Simulation summary

HSE06 gives CoNiZn2 (P4/mmm) a minimum optical phonon frequency ω_min at the Γ point (imaginary modes negative) of 106.5 cm^-1.
vdW-DF3-opt2 predicts that Al2Cd2Se3Te2 (P-3m1, trigonal) (at the lattice parameters of Mg2Al2Se3Te2) has a minimum optical phonon frequency ω_min at the Γ point (imaginary modes negative) of 26.86 cm^-1.
SG4 gives Ba2AsI (R-3m, rhombohedral) a minimum optical phonon frequency ω_min at the Γ point (imaginary modes negative) of 55.70 cm^-1.
CHGNet 0.3.0 (machine-learned potential) gives zinc-blende InP (F-43m) (-2% biaxial strain in the (110) plane) a minimum optical phonon frequency ω_min at the Γ point (imaginary modes negative) of 184.7 cm^-1.
r2SCAN+D3(BJ) predicts that CBiO3 (R-3m, rhombohedral) has a minimum optical phonon frequency ω_min at the Γ point (imaginary modes negative) of 41.08 cm^-1.
HSE06 gives Al3Cu2 (P-3m1, trigonal) a minimum optical phonon frequency ω_min at the Γ point (imaginary modes negative) of 122.3 cm^-1.
PBEsol predicts that IrCu7 (P4/mmm) has a minimum optical phonon frequency ω_min at the Γ point (imaginary modes negative) of 109.7 cm^-1, a phonon resistivity ρph perpendicular to c at T = 300 K of 6.801 micro-ohm cm, a phonon-limited electrical resistivity ρc at 300 K of 6.786 micro-ohm cm, an electron-phonon coupling parameter of 0.159 and an electronic mean free path ℓ at 300 K of 17.07 nm.
rigid-ion Morse (force field) predicts that Mg4ZnO5 (Immm) has a minimum optical phonon frequency ω_min at the Γ point (imaginary modes negative) of 158.8 cm^-1.